DFT results

At the SOGGA level, Hf(Ti) in cubic Ti2WNi [No. 225] (1 in every 16 substituted) shows a density of electronic states g(E) within roughly 0.4 eV on either side of the Fermi level of 0.726 states/eV per atom.
According to r2SCAN, neutral W(Ta) in orthorhombic TaNbW6 [No. 65] (cell size N_atoms = 32) has a density of electronic states g(E) within roughly 0.4 eV on either side of the Fermi level of 0.383 states/eV per atom.
At the r2SCAN level, tetragonal NbMo3 [No. 123] shows a density of electronic states g(E) within roughly 0.4 eV on either side of the Fermi level of 0.506 states/eV per atom.
According to MS-B86bl, Cr(Fe) in tetragonal Ta4FeCu [No. 124] (1 in every 4 substituted) has a density of electronic states g(E) within roughly 0.4 eV on either side of the Fermi level of 0.947 states/eV per atom, a degree of spin polarisation around E_F of 4.93 %, a total magnetization of the cell of 3.836 μB and a max. atomic spin moment m_s of 1.075 μB.
At the optB88-vdW level, tetragonal Y4Rh3Bi8 [No. 115] shows a density of electronic states g(E) within roughly 0.4 eV on either side of the Fermi level of 0.646 states/eV per atom.
At the PBEsol level, Sb substituting for Si (next to 2 Si and 6 Zr) in ZrSi2 [C2/c] (1 in 20) shows a density of electronic states g(E) within roughly 0.4 eV on either side of the Fermi level of 0.314 states/eV per atom.
At the r2SCAN level, Ta3Ga2N [P4132] shows a density of electronic states g(E) within roughly 0.4 eV on either side of the Fermi level of 0.379 states/eV per atom.
At the r2SCAN level, neutral Te(Ge) in rhombohedral Y8Ge3SbTe4 [No. 166] (cell size N_atoms = 32) shows a density of electronic states g(E) within roughly 0.4 eV on either side of the Fermi level of 0.264 states/eV per atom.
At the r2SCAN+SOC level, neutral In(i) in rhombohedral Ag6InAl [No. 148] (cell size N_atoms = 32) shows a density of electronic states g(E) within roughly 0.4 eV on either side of the Fermi level of 0.267 states/eV per atom.
According to vdW-DF3-opt2, As(Sn) (site 1 of 4) in monoclinic Sn2Si3 [No. 8] (1 in every 12 substituted) has a density of electronic states g(E) within roughly 0.4 eV on either side of the Fermi level of 0.200 states/eV per atom.
According to PBEsol, neutral Sb(i) in tetragonal CaScSb [No. 129] (cell size N_atoms = 24) has a density of electronic states g(E) within roughly 0.4 eV on either side of the Fermi level of 0.910 states/eV per atom.
According to r2SCAN, Fe6SnSi [P4/mmm] has a density of electronic states g(E) within roughly 0.4 eV on either side of the Fermi level of 0.697 states/eV per atom, a degree of spin polarisation around E_F of -43.64 % and a max. atomic spin moment m_s of 2.720 μB.
According to LDA, Ni(Al) in theta-Al2Cu (x_Ni = 3.12%) has a density of electronic states g(E) within roughly 0.4 eV on either side of the Fermi level of 0.345 states/eV per atom.
At the r2SCAN+SOC level, neutral Vac(Ca) in tetragonal Ca2Pt3AgGe4 [No. 115] (cell size N_atoms = 30) shows a density of electronic states g(E) within roughly 0.4 eV on either side of the Fermi level of 0.421 states/eV per atom.
According to r2SCAN+SOC, neutral Mg(Ga) in hexagonal MgPt2Ga [No. 194] (cell size N_atoms = 32) has a density of electronic states g(E) within roughly 0.4 eV on either side of the Fermi level of 0.390 states/eV per atom.
According to r2SCAN+SOC, P substituting for C (site 1 of 3) in HfZrCN [P3m1] (16.7% P) has a density of electronic states g(E) within roughly 0.4 eV on either side of the Fermi level of 0.241 states/eV per atom.
According to HISS, neutral Mg(La) in cubic Mg2LaAg [No. 216] (cell size N_atoms = 64) has a density of electronic states g(E) within roughly 0.4 eV on either side of the Fermi level of 0.565 states/eV per atom.
According to PBEsol, neutral Mn(Pd) (site 1 of 4) in tetragonal MnPd9Ni2 [No. 123] (cell size N_atoms = 48) has a density of electronic states g(E) within roughly 0.4 eV on either side of the Fermi level of 1.310 states/eV per atom, a degree of spin polarisation around E_F of -24.44 %, a total magnetization of the cell of 34.74 μB and a max. atomic spin moment m_s of 3.843 μB.
According to PBEsol, tetragonal TaNb3Cr8 [No. 115] has a density of electronic states g(E) within roughly 0.4 eV on either side of the Fermi level of 1.110 states/eV per atom and a ΔE_mix vs. Fd-3m TaCr2 and Fd-3m NbCr2 of -0.305 meV per atom.
According to r2SCAN+SOC, Sr substituting for La in Ca3LaPd4 [P4/mmm] (1 in 4) has a density of electronic states g(E) within roughly 0.4 eV on either side of the Fermi level of 0.328 states/eV per atom.
At the HSE06 level, Co substituting for Pt (next to 4 Cu and 8 Pt) in WPt6Cu [P4/mmm] (1 in 24) shows a density of electronic states g(E) within roughly 0.4 eV on either side of the Fermi level of 0.375 states/eV per atom, a degree of spin polarisation around E_F of -6.29 %, a total magnetization of the cell of 3.124 μB and a max. atomic spin moment m_s of 2.568 μB.
According to r2SCAN+D3(BJ), triclinic TiTaPtS6 [No. 1] (remark: doubtful: the cells may differ in a second way, such as a distortion that only some of them made, so their differences needn't come from the stated change) has a density of electronic states g(E) within roughly 0.4 eV on either side of the Fermi level of 0.417 states/eV per atom.
According to r2SCAN+SOC, Ge(Ga) in trigonal Sr3TaGa2O9 [No. 164] (1 in every 4 substituted) has a density of electronic states g(E) within roughly 0.4 eV on either side of the Fermi level of 0.330 states/eV per atom.
At the PBEsol level, neutral Pd(i) in trigonal PdZn2F6 [No. 162] (cell size N_atoms = 27) (remark: doubtful: a missing or small moment may come from starting with too little spin, or none) shows a density of electronic states g(E) within roughly 0.4 eV on either side of the Fermi level of 0.300 states/eV per atom.